compound	system	functional	bond length from Ca to the ligand's phenolic O [Å]	minimum Ca–O(H2O) bond distance [Å]	length of the longest calcium–water bond [Å]
[Ca(C6H4O2)(H2O)6] (solvent: water)	capped octahedral, singlet, ligand bound by 1 phenolic O; ligand, in any protonation state: catecholate	B3LYP-D4/C-PCM with no outer waters	2.274	2.415	2.612